Computed values

1. nitrogen-on-oxygen substitutional defect in InGaZnO4 (amorphous, low density, 5.24 g/cm³), Q = 0, N coordination: 1 × Ga at 1.88 Å, 2 × In at 2.17, 2.19 Å: DFT-r2SCAN (remark: a learned potential made the glass) net Bader charge of that nitrogen atom -1.15 e